{"formula": "Ge-doped Al18Ga30N48", "xc": "HSE (32% exact exchange)", "energy of formation from the unstrained binaries [meV per cation]": 9}
{"formula": "AgCuBr2", "sg": "I-42d", "xc": "r2SCAN+rVV10", "total magnetic moment per atom [μ_B/atom]": 0.00}
{"formula": "half-Heusler VRuSb", "sg": "F-43m", "xc": "DFT-HSE06", "theoretical VBM–CBM gap [eV]": 1.17}
{"formula": "Be3Cu2GeNi2", "sg": "P4/mmm", "xc": "DFT-r2SCAN", "total magnetic moment per atom [μ_B/atom]": 0.00}